AuIn4IrSr2 (Amm2, orthorhombic), V_{In} (q = 0) center (12-fold site), 32-atom cell, from the pure elements
functional: optPBE-vdW
remark: doubtful: it includes the strain energy of another functional's geometry
formation energy: 1.4 eV

Ga3AlPAs3 (Pc), neutral As vacancy (next to 2 Al and 2 Ga), 32-atom cell, from the pure elements
functional: r2SCAN
formation energy: 2.8 eV

Ba3Mn2O9W (P-3m1, trigonal), V_{Mn} (q = 0) center, 30-atom cell, from the pure elements
functional: r2SCAN
remark: doubtful
formation energy: 4.8 eV

LaNbSi3 (P63/mmc), neutral Nb interstitial, 30-atom cell, from the pure elements
functional: PET-OMAD-S (machine-learned potential)
formation energy: 3.5 eV

Nb6Mo5Pt (C2/m), neutral Mo-on-Nb antisite (next to 7 Mo, 6 Nb and 1 Pt), 24-atom cell, from the pure elements
functional: PBEsol
formation energy: 0.4 eV

GeSi (P1, triclinic), V_{Si} (q = 0) center (site 1 of 7), 28-atom cell, Ge-rich
functional: SevenNet-l3i5 (machine-learned potential)
remark: doubtful: a label or description may not fit the structure that was computed
formation energy: 1.8 eV

Ga3Pd2Y2 (C2/m, monoclinic), V_{Pd} (q = 0) center, 28-atom cell, from the pure elements
functional: rSCAN
remark: doubtful: it includes the strain energy of another functional's geometry
formation energy: 2.1 eV

Mo9NiSi6 (C2), neutral Si vacancy (next to 8 Mo and 2 Si), 32-atom cell, from the pure elements
functional: optPBE-vdW
remark: doubtful: it includes the strain energy of another functional's geometry
formation energy: 1.6 eV

Ge3O8Ti (P2/m, monoclinic), V_{Ti} (q = 0) center, 48-atom cell, from the pure elements
functional: r2SCAN
formation energy: 16.1 eV

Al3C3Hf4Nb2 (C2/c, monoclinic), C_{i} (q = 0) center, 24-atom cell, from the pure elements
functional: HSE06
remark: doubtful: it includes the strain energy of another functional's geometry
formation energy: 1.4 eV

Rh5Pt (P-62m), neutral Rh vacancy (next to 2 Pt and 10 Rh), 36-atom cell, Rh-rich
functional: HSE06
remark: doubtful: it includes the strain energy of another functional's geometry
formation energy: 1.1 eV

BaSr3Zn2 (C2/m), neutral Sr vacancy (site 3 of 3), 36-atom cell, from the pure elements
functional: HSE06
remark: doubtful: it includes the strain energy of another functional's geometry
formation energy: 1.1 eV

Mg6O8Si (Fm-3m, cubic), Si_{Mg} (q = 0) center, 60-atom cell, from the pure elements
functional: HSE06
remark: doubtful: it includes the strain energy of another functional's geometry
formation energy: 6.1 eV

Fe3Co4 (I4/mmm), neutral Co-on-Fe antisite (site 1 of 2), 35-atom cell, Fe-rich
functional: PBEsol
formation energy: 0.4 eV

Al2NbPd9 (P4/mmm, tetragonal), V_{Al} (q = 0) center, 48-atom cell, from the pure elements
functional: r2SCAN
formation energy: 3.7 eV

Cs5KBi2 (P-6m2), neutral Cs vacancy (next to 4 Bi and 7 Cs), 32-atom cell, from the pure elements
functional: LDA
remark: doubtful: it includes the strain energy of another functional's geometry
formation energy: 1.4 eV

AlIn2N8Sc5 (C222, orthorhombic), Al_{In} (q = 0) center, 48-atom cell, from the pure elements
functional: LDA
remark: doubtful: it includes the strain energy of another functional's geometry
formation energy: -2.7 eV

AlC2SbZr4 (P-6m2, hexagonal), Al_{Zr} (q = 0) center (site 2 of 2), 32-atom cell, from the pure elements
functional: PBEsol
formation energy: 2.3 eV

MgHg3Se2Te2 (Cmm2), neutral Te-on-Se antisite, 32-atom cell, from the pure elements
functional: PET-OMat-S (machine-learned potential)
formation energy: 0.2 eV

AlIn2N7Sc4 (Imm2, orthorhombic), V_{N} (q = 0) center (site 2 of 7), 28-atom cell, from the pure elements
functional: MACE-MPA-0 (machine-learned potential)
formation energy: 2.5 eV

Ta4MoS3Se7 (R3m), neutral Se vacancy (site 6 of 7), 45-atom cell, from the pure elements
functional: r2SCAN+D3(BJ)
formation energy: 2.8 eV

InS3Si, V_{In} (q = 0) center in a sheet, 30-atom cell, from the pure elements
functional: PBEsol+D3
formation energy: 1.9 eV

As4TiZr3 (P3m1, trigonal), V_{As} (q = 0) center (site 1 of 4), 32-atom cell, from the pure elements
functional: mBEEF
remark: doubtful: it includes the strain energy of another functional's geometry
formation energy: 3.5 eV

Sc2Pt3Al (R-3m), neutral Al-on-Pt antisite, 24-atom cell, from the pure elements
functional: MS0
remark: doubtful: it includes the strain energy of another functional's geometry
formation energy: 1.0 eV

Cd3Se2Te2Zn (Amm2, orthorhombic), V_{Se} (q = 0) center (next to 2 Cd and 2 Zn), 32-atom cell, from the pure elements
functional: r2SCAN
formation energy: 3.1 eV

SnSi10C (Pm), neutral Si-on-Sn antisite, 72-atom cell, from the pure elements
functional: HSE06
remark: doubtful: it includes the strain energy of another functional's geometry
formation energy: -0.5 eV

Al4Ga3P3Sb4 (Cm, monoclinic), V_{Ga} (q = 0) center (next to 4 Sb), 42-atom cell, from the pure elements
functional: PET-MAD-S 1.6 (machine-learned potential)
formation energy: 2.3 eV

Ge6Ir7Y4 (Im-3m, cubic), Ir_{Y} (q = 0) center, 34-atom cell, from the pure elements
functional: HSE06
remark: doubtful: it includes the strain energy of another functional's geometry
formation energy: 4.7 eV

PSb3Zr5 (P6_3/mcm, hexagonal), Sb_{Zr} (q = 0) center (17-fold site), 36-atom cell, from the pure elements
functional: r2SCAN
formation energy: 3.9 eV

NiRu2Y3 (P4/mmm, tetragonal), V_{Ru} (q = 0) center, 24-atom cell, from the pure elements
functional: PET-OMat-S (machine-learned potential)
formation energy: 0.4 eV

AuTi2V (P4_2/mmc, tetragonal), Vac_{Ti} (q = 0) center, 32-atom cell, from the pure elements
functional: HSE06
remark: doubtful: it includes the strain energy of another functional's geometry
formation energy: -0.2 eV

Ag2BaSrZn2 (P-3m1, trigonal), V_{Sr} (q = 0) center, 24-atom cell, from the pure elements
functional: PBEsol
formation energy: 2.6 eV